Q: What does r2SCAN+rVV10 give for HNMe2 adsorbed on α-cristobalite SiO2(101) with 2.4 OSiMe3 and 2.4 OH per nm² (coverage 0.61 per nm², intact) (remark: distant slab atoms move, so it may depend on the cell's size; one of several forms of this termination)?
A: The surface deformation energy is 0.44 eV, the adsorbate deformation energy is 0.01 eV, the adsorbate-surface interaction energy relative to the deformed fragments is -1.14 eV and the dispersion component of the adsorption energy from the nonlocal correlation functional is -0.32 eV.